Simulation summary

crystal & symmetry & method & result \\
\hline
Zn2Ni4Y3 & Amm2, orthorhombic & r2SCAN & bulk elastic modulus 98 GPa \\
RhNi3Sc4 & Pmmm, orthorhombic & r2SCAN & V/N 15.9 Å³/atom \\
BiRhTh & F-43m, cubic & HSE06 & calculated direct gap Eg^dir 1.08 eV; calculated fundamental gap including spin–orbit effects 0.89 eV; calculated Eg^dir (with SOC) 0.99 eV \\
Na3Cl & P4/mmm & r2SCAN+rVV10 & wavelength at the reflectance minimum 660 nm; reflectivity at the dip wavelength 70 % \\
InMg2Ca3 & P4/mmm, tetragonal & r2SCAN & ⟨V_Bader⟩(Ca) 17.3 Å³; ⟨V_Bader⟩(Mg) 41.5 Å³; ⟨V_Bader⟩(In) 46.0 Å³ \\
ScNa4SbO6 & C2, monoclinic & r2SCAN & O 2p orbital occupancy per atom 5.2; oxygen 2p band centre (filled states only, valence band top at zero) -1.36 eV \\
Li2PoO3 & Cmme & r2SCAN+rVV10 & calculated Eg^dir (with SOC) 3.12 eV \\
C14 Laves phase Fe2Nb & - & r2SCAN & μ_Nb -0.28 μ_B \\
Ru5WSc2B2 & P4/mbm, tetragonal & r2SCAN & shear modulus 124 GPa; tensile modulus 319 GPa; negative ratio of transverse to axial strain 0.29; density 9.95 g/cm3; incompressibility K 254 GPa; universal anisotropy index (5G_V/GR + KV/KR − 6) 0.07 \\
Zn2RbP3O10 & C2/c, monoclinic & r2SCAN shifted to the HSE06 gap & static refractive index n(0) 1.53; ion-clamped dielectric constant 2.34; n at 589 nm 1.54; long-wavelength birefringence 0.021; optical anisotropy Δn (589 nm) 0.021; Abbe no. 77 \\
ZnAu2Ba4 & Cm, monoclinic & r2SCAN & formation enthalpy -0.49 eV atom⁻¹ \\
Bi4Pd8Se & Pmm2, orthorhombic & r2SCAN & average Bader charge of Pd -0.23 e; average Bader charge of Bi 0.53 e; average Bader charge of Se -0.33 e \\
Fe8WSc3 & R3m, rhombohedral & r2SCAN & bulk elastic modulus 137 GPa \\
VCuF6 & P-1, triclinic & r2SCAN & valence-band effective DOS at 300 K 5.2e+20 cm⁻³; VB1–VB2 splitting in the spin channel of the VBM 0.43 eV; energy spacing ΔE between the α- and β-spin valence-band tops 1.37 eV \\
SnTiScN & P-3m1, trigonal & r2SCAN & N(EF) with SOC 0.42 per eV per atom \\
AuRb5O2Te & P4/mmm, tetragonal & HSE06 & calculated direct gap Eg^dir 2.42 eV; calculated fundamental gap including spin–orbit effects 2.21 eV; calculated Eg^dir (with SOC) 2.37 eV \\